{"compound": "β-molybdenum diboride", "space_group": "R-3m", "method": "DFT (PBEsol)", "formation enthalpy [eV atom⁻¹]": -0.49, "observed": "MoB2 (hexagonal, P6/mmm): formation enthalpy -96.3 kJ/mol (298 K)"}
{"compound": "cubic tetrairon nitride", "space_group": "P-43m", "method": "DFT (PBE)", "density of electronic states g(E) within roughly 0.2 eV on either side of the Fermi level [states/eV per atom]": 1.177}
{"compound": "AlB7P8", "space_group": "Pmm2", "system": "at 4 GPa", "method": "r2SCAN+D3(BJ)", "a-axis lattice constant [angstrom]": 3.245, "b-axis length [angstrom]": 13.20, "c-axis lattice parameter [angstrom]": 5.715, "calculated density [g/cm3]": 2.377, "average nearest-neighbor distance [angstrom]": 1.866, "min. B–1NN distance [angstrom]": 1.718}
{"compound": "trigonal CN2Zr3", "space_group": "P-3m1", "method": "LAK", "density of electronic states g(E) within roughly 0.2 eV on either side of the Fermi level [states/eV per atom]": 0.277}
{"compound": "cubic GaMo4Se8", "system": "(111)-plane biaxial strain: +1%", "method": "DFT (PBEsol)", "remark": "doubtful: the cells may differ in a second way, such as a distortion that only some of them made, so their differences needn't come from the stated change", "magnetization M [μB/atom]": 0.07}
{"compound": "rock-salt titanium mononitride", "system": "+1.6% [001] uniaxial strain", "method": "MEAM (force field)", "strain energy Es [meV/atom]": 4.357, "uniaxial stress (+ tensile, − compressive) [GPa]": 8.948}
{"compound": "Zn2SeTe", "space_group": "R3m", "system": "+1.2% biaxial strain in the (0001) plane", "method": "Stillinger-Weber (force field)", "V/N [Å^3/atom]": 25.9}
{"compound": "orthorhombic CN2Ti3", "space_group": "Immm", "method": "DFT (PBE)", "density of electronic states g(E) within roughly 0.2 eV on either side of the Fermi level [states/eV per atom]": 0.364}
{"compound": "MnFeCo6", "space_group": "P4/mmm", "system": "-2.4% uniaxial strain along [110]", "method": "DFT-LDA", "magnetization M [μB/atom]": 0.54}
{"compound": "trigonal HfO6TiZr", "space_group": "P3m1", "method": "DFT (PBE)", "calculated energy band gap [eV]": 1.94}
{"compound": "Ga4SeS5", "system": "sheet, on the lattice of Sc4SeS5", "method": "PBEsol0", "remark": "doubtful", "CBM depth below vacuum [eV]": 3.23}
{"compound": "monoclinic C3Si5", "space_group": "Cm", "method": "DFT (r2SCAN)", "V/N [Å^3/atom]": 12.3}